Simulation summary

r2SCAN+U gives Li2CaNpBr8 (P-1) a net moment of 0.2 μB/atom. r2SCAN+U+rVV10 gives TlCoBr4 (P-1) a net moment of 0.0 μB/atom. r2SCAN+U gives Ba4FeTa10O30 (Imm2) a net moment of 0.1 μB/atom. r2SCAN meta-GGA predicts that Ce3YN4 (Cmmm) has a net moment of 0.3 μB/atom. r2SCAN+U predicts that Li3Ni2(CO3)4 (P1) has a net moment of 0.0 μB/atom. r2SCAN meta-GGA predicts that WFe2Rh5 (I4/mmm) has a net moment of 0.0 μB/atom. r2SCAN+rVV10 predicts that KScUSe5 (Cmcm) has a net moment of 0.0 μB/atom. r2SCAN meta-GGA predicts that Sc6RhO12 (R-3) has a net moment of 0.0 μB/atom. r2SCAN+rVV10 predicts that NaAg2TeCl8 (P2/m) has a net moment of 0.1 μB/atom. r2SCAN+U gives spinel Ni2CoO4 (Fd-3m) a net moment of 0.1 μB/atom. r2SCAN meta-GGA predicts that Ba6Ru3O14 (P3) has a net moment of 0.0 μB/atom. r2SCAN meta-GGA gives La5Sn2Ge (Pbam) a net moment of 0.3 μB/atom. r2SCAN+U gives ScGeMoO6 (P42nm) a net moment of 0.0 μB/atom. r2SCAN meta-GGA gives AgTiTeO6 (C2/c) a net moment of 0.0 μB/atom. r2SCAN meta-GGA gives Sr3Co3N5 (P-1) a net moment of 0.0 μB/atom. r2SCAN meta-GGA gives Y6PtO12 (R-3) a net moment of 0.1 μB/atom. r2SCAN meta-GGA predicts that Sr2CeNpN4 (P2/m) has a net moment of 0.4 μB/atom. r2SCAN+rVV10 gives Cs4Sc6CCl13 (I41/amd) a net moment of 0.0 μB/atom. r2SCAN+rVV10 gives C11H16Cu3N6OS3 (P-1) a net moment of 0.0 μB/atom. r2SCAN meta-GGA gives FeZnGe4 (I4/mcm) a net moment of 0.0 μB/atom. r2SCAN meta-GGA predicts that Gd2Te4SO14 (P-1) has a net moment of 0.0 μB/atom. r2SCAN meta-GGA predicts that Co2VGe (Fm-3m) has a net moment of 0.8 μB/atom. r2SCAN meta-GGA gives LaCu2Si (P63/mmc) a net moment of 0.1 μB/atom. r2SCAN meta-GGA gives VFe2 (I4/mmm) a net moment of 1.1 μB/atom. r2SCAN+U gives CuF2 (Cmmm) a net moment of 0.0 μB/atom. r2SCAN+rVV10 gives VP2S6 (P1) a net moment of 0.1 μB/atom. r2SCAN+U gives Mg2CrNb2O8 (C2/c) a net moment of 0.0 μB/atom. r2SCAN meta-GGA predicts that MnNiPdPt (Pmmm) has a net moment of 1.4 μB/atom. r2SCAN meta-GGA gives Sr2Zn2Ga (C2/m) a net moment of 0.0 μB/atom. r2SCAN+U gives Mg14MnVO16 (P4/mmm) a net moment of 0.0 μB/atom. r2SCAN+rVV10 predicts that KCdPuTe3 (Cmcm) has a net moment of 0.8 μB/atom. r2SCAN meta-GGA predicts that Li4Pu3HfS8 (R-3m) has a net moment of 1.0 μB/atom.